DFT results

OH-terminated amorphous SiO2 (4.1 OH nm⁻²), reaction O-H* + O-Ga(NMe2)2* → (O)2Ga(NMe2)* + HNMe2 (later ligand exchange; following O-H* + Ga(NMe2)3 → O-Ga(NMe2)2* + HNMe2; the grafted Ga is bonded to one O and one OH of the surface), cell area 1.45 nm² by r2SCAN+rVV10 (remark: one patch of a glass that a learned potential made; the starting surface has a lower form) -> E_HOMO − E_vac of the slab after the reaction step with any gaseous product removed -6.31 eV, E_LUMO of the reacted slab vs. vacuum (any gas-phase product removed) -2.35 eV, outward dipole moment change Δμ per cell after the reaction step, relative to the surface before it, excluding any gas-phase product 0.59 e Å